We ran rev-vdW-DF2 on Ge$_{3}$O$_{8}$Sn$_{5}$ (P4mm) (P4mm chemical order, 50% hetero-pairs) and found that its volume is 16.5 Å3/atom.
When As$_{3}$Mg$_{2}$Sb (Cmc2$_{1}$) is calculated with MACE-MPA-0 (machine-learned potential), the volume is 28.6 Å3/atom.